Calculated properties

Formula; Case; Method; Remark; N_contacts/A for N(film)–V(electrode) [per nm²]; Minimum distance between N in the film and V in the electrode [angstrom]; Average N–V contact length (N in the film, V in the electrode) [angstrom]; N_contacts/A for Al(film)–V(electrode) [per nm²]; Minimum distance between Al in the film and V in the electrode [angstrom]; Average Al–V contact length (Al in the film, V in the electrode) [angstrom]
VN(110)/wz-AlN(0001)/VN(110) stack in short circuit; 8 cation planes thick, rock-salt VN strained to fit the film, abrupt single-domain model, at the interface that the polarization points away from; r2SCAN+rVV10; "not checked against measurements; the electrode is strained by up to 7.3%; an electrode reconstructed"; 14.4; 2.01; 2.16; 19.2; 2.61; 2.96
short-circuited V(110)/wurtzite AlN(0001)/V(110) capacitor; 8 cation planes thick, bcc V strained to fit the film, abrupt single-domain model, at the interface that the polarization points away from; r2SCAN+rVV10; not checked against measurements; 24.0; 1.97; 2.26; 31.5; 2.63; 2.94